compound & symmetry & system & method & remark & surface energy [J m⁻²] \\
\hline
Y$_{2}$Pt(001) surface & Pnma & 17.4 Å thick film & r2SCAN+D3(BJ)-ATM & doubtful: it includes the strain energy of another functional's geometry & 1.18 \\